* NiBaAs in Pnma: r2SCAN+rVV10 magnitude of the Ni quadrupole coupling constant 11.4 MHz, maximum nickel nuclear quadrupole resonance (NQR) frequency 5.97 MHz, EFG V$_{zz}$ (As) -0.81 ×10²¹ V/m², electric field gradient asymmetry η at the arsenic nucleus 0.23, magnitude of the As quadrupole coupling constant 6.10 MHz, maximum arsenic nuclear quadrupole resonance (NQR) frequency 3.07 MHz
* Li3TiF6 in C2/c: r2SCAN+U nearest-neighbour bond length d(Li–F) 1.84 Å, nearest-neighbour bond length d(Ti–F) 1.91 Å
* ZnRh$_{4}$Zr$_{5}$ in P4/mmm: r²SCAN atomic volume 17.8 Å3/atom
* AlAgMg in Pnma: r²SCAN C$_{44}$ 55.6 GPa, C$_{55}$ 20.6 GPa, C$_{66}$ 42.8 GPa